Calculations on monoclinic ordered Sr0.2Ca0.8Se [C2/m, #12] with r²SCAN+rVV10 yield a root-mean-square displacement of Sr along one axis at 298 K of 0.090 Å, a root-mean-square displacement of Ca along one axis at 298 K of 0.096 Å and a root-mean-square displacement of Se along one axis at 298 K of 0.090 Å.

Calculations on hexagonal NbMnGe [P-62m, #189] with r²SCAN yield a root-mean-square displacement of Nb along one axis at 298 K of 0.064 Å, a root-mean-square displacement of Mn along one axis at 298 K of 0.072 Å and a root-mean-square displacement of Ge along one axis at 298 K of 0.067 Å.